{"formula": "titanium molybdenum nitride Ti₂MoN₃", "sg": "Immm", "xc": "PET-OMat-S (machine-learned potential)", "incompressibility [GPa]": 278}
{"formula": "Bi2TiWO8", "sg": "C2", "xc": "DFT-PBE", "V/N [Å³/atom]": 13.3}
{"formula": "Sb₆TeSe₅", "sg": "P3m1", "xc": "PBE+D3(BJ)", "heat of formation [eV atom⁻¹]": -0.21}
{"formula": "RbKTiCl6", "sg": "F-43m", "case": "+1% uniaxial strain along [001]", "xc": "GW (G0W0@PBEsol)", "theoretical lowest direct bandgap [eV]": 4.692}
{"formula": "cesium potassium vanadium fluoride CsKVF₅", "sg": "C2/m", "xc": "PBE+U", "heat of formation [eV atom⁻¹]": -3.19}
{"formula": "WO3", "sg": "Pm-3m", "xc": "rVV10", "theoretical VBM–CBM gap [eV]": 0.63, "measured": "WO3 (P21/c): band gap 2.8 eV (approximate)"}
{"formula": "Li₆S₂HI", "sg": "C2", "case": "(001) biaxial strain, ε = -3%", "xc": "DFT-PBEsol", "theoretical lowest direct bandgap [eV]": 3.671}
{"formula": "intermetallic Cu₅Zn", "sg": "P3̄m1", "case": "(112̄0) biaxial strain, ε = +1.2%", "xc": "DFT-PBEsol", "(112̄0) out-of-plane strain [%]": -1.111}
{"formula": "intermetallic AgCu₂Al", "sg": "F4̄3m", "xc": "DFT-PBEsol", "remark": "without LO-TO splitting", "maximum zone-center phonon frequency (no LO-TO splitting) [cm^-1]": 264}
{"formula": "Li7Mn4IrO12", "sg": "C2", "xc": "DFT (LDA)", "highest spin magnetic moment among all atomic sites [μ_B]": 3.387}
{"formula": "SbScSe2Te", "sg": "R3m", "xc": "PBE+D3(BJ)", "V/N [Å³/atom]": 26.2}
{"formula": "Pt₃S₂Se₄", "sg": "C2/m", "case": "C2/m-ordered, unlike-pair fraction 50%", "xc": "r²SCAN+rVV10", "remark": "doubtful: it includes the strain energy of another functional's geometry", "heat of formation [eV atom⁻¹]": -0.45}
{"formula": "hafnium tin oxide HfSnO₄", "sg": "R3̄m", "xc": "DFT-HSE06", "theoretical lowest direct bandgap [eV]": 4.194}
{"formula": "ordered TiS₁.₅Te₀.₅", "sg": "P3m1", "case": "(0001) biaxial strain, ε = +2%", "xc": "PBE+D3(BJ)", "a-axis length [Å]": 3.431, "c-axis lattice parameter [Å]": 12.08, "mass density [g/cm3]": 4.309, "average nearest-neighbour interatomic distance [Å]": 2.495, "shortest S–X distance (X in the first shell) [Å]": 2.381, "longest S bond length in the first coordination shell [Å]": 2.474}
{"formula": "ordered Ge₁.₅Si₁.₅N₄", "sg": "Imm2", "case": "(100) biaxial strain, ε = +2.25%", "xc": "DFT-PBE", "V/N [Å³/atom]": 9.7}
{"formula": "B₄N₃P", "sg": "Cm", "xc": "DFT-PBEsol", "remark": "without LO-TO splitting", "maximum zone-center phonon frequency (no LO-TO splitting) [cm^-1]": 1080}